First-principles data

We ran r2SCAN meta-GGA on an In-for-Cd substitution (In_Cd) (site 1 of 2) in HgCdMgS₃ [P3m1, trigonal] (substituted fraction x = 1/8) and found that its calculated largest Eg near the Fermi energy is 0.792 eV and its calculated energy of the lowest unoccupied state relative to the highest occupied state is 0.000 eV.

We ran HSE12 on Al₃Ga₅N₈ [R3m, rhombohedral] and found that its calculated largest Eg near the Fermi energy is 3.951 eV and its calculated energy of the lowest unoccupied state relative to the highest occupied state is 3.951 eV.

We ran DD-RSH-CAM on Ag₄Te₁₁SI₄ [P1, triclinic] (dopants far apart) and found that its calculated largest Eg near the Fermi energy is 1.813 eV and its calculated energy of the lowest unoccupied state relative to the highest occupied state is 1.813 eV.

When K3WO3F3 [R3] is calculated with HSE06 hybrid DFT, the calculated largest Eg near the Fermi energy is 6.272 eV and the calculated energy of the lowest unoccupied state relative to the highest occupied state is 6.272 eV. In the lab, K3WO3F3 (monoclinic, Cm) shows a band gap of 4.3 eV (298 K, minimum energy of interband transitions).

We ran RS-DDH on a Se-for-S substitution (Se_S) in Zn₄O₃S [I4̄2m, tetragonal] (substituted fraction x = 1/4) and found that its calculated largest Eg near the Fermi energy is 2.192 eV and its calculated energy of the lowest unoccupied state relative to the highest occupied state is 2.192 eV.

We ran HSE06 hybrid DFT on a neutral As-on-P antisite (site 3 of 3) in In6P5As [C2] (36-atom cell) and found that its calculated largest Eg near the Fermi energy is 1.149 eV and its calculated energy of the lowest unoccupied state relative to the highest occupied state is 1.149 eV.

When a neutral Cl self-interstitial (Clᵢ) in IrCs₂OCl₅ [Cmcm, orthorhombic] (36-atom supercell) is calculated with HSE06 hybrid DFT (remark: doubtful), the calculated largest Eg near the Fermi energy is 1.911 eV.

When MnC₄N₆ [P4₂/mnm, tetragonal] is calculated with r²SCAN+rVV10 (remark: not the ground state), the calculated largest Eg near the Fermi energy is 2.430 eV and the calculated energy of the lowest unoccupied state relative to the highest occupied state is 2.430 eV.

When Re at the Sn position in Cu$_{2}$ZnSnSe$_{4}$ [I$\bar{4}$2m, No. 121] (1 in 5) is calculated with LC-ωPBE, the calculated largest Eg near the Fermi energy is 5.691 eV, the calculated energy of the lowest unoccupied state relative to the highest occupied state is 5.691 eV, the net μ_spin per cell is 1 μ_B and the largest atomic spin magnetic moment is 0.693 μ_B. In experiments on undoped Cu2ZnSnSe4 (kesterite), the band gap is 1.0 eV (direct).

When Ti₂Hf₃S₂Se₈ [C2/m, monoclinic] is calculated with HSE06+D3(BJ), the calculated largest Eg near the Fermi energy is 0.703 eV and the calculated energy of the lowest unoccupied state relative to the highest occupied state is 0.703 eV.

We ran HSE06+D3(BJ) on a Ge-for-Ga substitution (Ge_Ga) (site 4 of 4) in Ga₄SeS₃ [P6̄m2, hexagonal] (substituted fraction x = 1/24) and found that its calculated largest Eg near the Fermi energy is 0.838 eV, its calculated energy of the lowest unoccupied state relative to the highest occupied state is 0.144 eV and its largest atomic spin magnetic moment is 0.167 μ_B.

We ran mBEEF on Pb substituting for Al in Cd4Al6O12Te [I-43m] (1 in 12) and found that its calculated largest Eg near the Fermi energy is 1.610 eV and its calculated energy of the lowest unoccupied state relative to the highest occupied state is 0.311 eV.

We ran HSE06 hybrid DFT on a neutral O-site vacancy (V_O) (site 2 of 2) in HCrO₂ [Cc, monoclinic] (32-atom supercell) and found that its calculated largest Eg near the Fermi energy is 2.016 eV, its calculated energy of the lowest unoccupied state relative to the highest occupied state is 2.016 eV, its net μ_spin per cell is 0.000 μ_B and its largest atomic spin magnetic moment is 2.924 μ_B. Measurements on HCrO2 (phase not stated) find an optical gap of 3.0 eV (n-type inner layer of passive film on Cr, pH 8.5 buffer, photocurrent spectroscopy).

When a C-for-Sb substitution (C_Sb) in SbTeSe [C2/m, monoclinic] (substituted fraction x = 1/12) is calculated with HSE06 hybrid DFT, the calculated largest Eg near the Fermi energy is 0.438 eV and the calculated energy of the lowest unoccupied state relative to the highest occupied state is 0.000 eV.

We ran HSE06 hybrid DFT on an Al-for-Cr substitution (Al_Cr) in 2H-CrS₂ (substituted fraction x = 1/8) (remark: doubtful) and found that its calculated largest Eg near the Fermi energy is 0.335 eV, its calculated energy of the lowest unoccupied state relative to the highest occupied state is 0.335 eV, its net μ_spin per cell is 3 μ_B and its largest atomic spin magnetic moment is 2.556 μ_B.

When a neutral O-site vacancy (V_O) in Na₂SO₃ [P3̄, trigonal] (36-atom supercell) is calculated with HSE06 hybrid DFT, the calculated largest Eg near the Fermi energy is 4.201 eV and the calculated energy of the lowest unoccupied state relative to the highest occupied state is 4.201 eV.